Task: estimate the DFT (r2SCAN) result for indium silver phosphide (In<sub>2</sub>AgP) in Cmcm (in the Na<sub>2</sub>AgP lattice).
Answer: calculated energy gap 0.00 eV

Q: What does hybrid DFT (HSE06) give for the Ru-Fe-Al compound Ru<sub>2</sub>FeAl in Fm-3m ((110) plane strained biaxially by +0.8%) (remark: not the ground state)?
A: The magnetic moment per atom is 0.80 μ_B/atom.

Q: What does r2SCAN+rVV10 give for CaGe<sub>2</sub>P<sub>2</sub> in R-3m (remark: doubtful: it includes the strain energy of another functional's geometry)?
A: The formation energy is -0.49 eV per atom.

Task: estimate the vdW-DF-cx result for the Sc-Ni-Zn compound Sc<sub>3</sub>NiZn<sub>2</sub> in P4/mmm.
Answer: cell volume per atom 17.1 Å^3/atom